3C-SiC [F-43m], interstitial N, charge +1, 2 unpaired electrons; PBEsol (partly with r²SCAN force constants) + T-matrix (remark: not checked against measurements; the defect's scattering is probably a little low; a charged defect's resonance can depend on the cell's size; leaves out scattering by the defect's spin or reorientation; from a small supercell, whose images affect the defect strongly); lowest-lying phonon scattering resonance frequency, phase-shift derived, sharp or broad: 4.7 THz
wurtzite BeO [P63mc], Si on Be's site, neutral; r²SCAN + T-matrix (remark: not checked against measurements); lowest-lying phonon scattering resonance frequency, phase-shift derived, sharp or broad: 3.2 THz
zinc-blende GaAs [F-43m], B on As's site, charge -2; HSE06 (partly with r²SCAN force constants) + T-matrix (remark: not checked against measurements; the defect's scattering is probably a little low; a charged defect's resonance can depend on the cell's size); lowest-lying phonon scattering resonance frequency, phase-shift derived, sharp or broad: 3.6 THz
zinc-blende BP [F-43m], interstitial Si, charge +2; HSE06 (partly with r²SCAN force constants) + T-matrix (remark: not checked against measurements; from a small supercell, whose images affect the defect strongly; the force constants are rough); lowest-lying phonon scattering resonance frequency, phase-shift derived, sharp or broad: 6.0 THz
BN [F-43m], interstitial Fe, charge +2; r²SCAN + T-matrix (remark: not checked against measurements; the defect's scattering is probably a little low; a charged defect's resonance can depend on the cell's size; rough, as a distortion around the defect is nearly unstable); lowest-lying phonon scattering resonance frequency, phase-shift derived, sharp or broad: 4.6 THz